Calculated properties

Within DD-PBE0 on HSE06 geometries, the Ta(Ga) defect in zinc-blende GaAs in F-43m (charge 0, spin 1, about Td symmetry, nucleus: As with 3 Ga at 2.46 Å and 1 Ta at 2.52 Å, 2.52 Å from the atom with the most spin, mean of 4 alike) (remark: the isotropic part lacks core polarization) is found to have an isotropic part of the ⁷⁵As hyperfine interaction of -39.0 MHz and a ⁷⁵As anisotropic HFCC (A∥ − A_iso)/2 of -2.43 MHz.